Computed values

rutile (titania), substitutional W impurity at the Ti site (W_Ti), charge 0, spin 1, about Cs symmetry, nucleus: Ti with 6 O at 1.99 to 2.06 Å, with the most spin
functional: r2SCAN on HSE06 geometries
remark: hardly checked against measurements for such a metal; much of the isotropic part may be the PAW potential's error; the orbital term is left out, and may be large; in a test radical the isotropic part was over 25% off the all-electron value
⁴⁷Ti isotropic hyperfine coupling constant: 5.11 MHz